Computed values

| Compound | Space group | Case | Functional | Remark | Result |
|---|---|---|---|---|---|
| TaSi2 | P6222 | Co on Si's site | PBEsol + defect scattering theory | not checked against measurements; it's magnetic in only some functionals | direction-averaged residual resistivity per atomic percent in the dilute limit 73.0 μΩ cm per at.% |
| Al3Sc | Pm-3m | interstitial B | PBEsol + defect scattering theory | not checked against measurements | dilute-limit defect resistivity per at.% 9.18 μΩ cm per at.% |
| TiSi2 | Fddd | V on Ti's site, with a the shortest axis and c the longest | RPBE + defect scattering theory | not checked against measurements | direction-averaged residual resistivity per atomic percent in the dilute limit 2.80 μΩ cm per at.% |
| cubic columbium (Nb) | Im-3m | hydrogen at an interstitial site (H_{i}) | r²SCAN + defect scattering theory | - | dilute-limit defect resistivity per at.% 0.709 μΩ cm per at.% |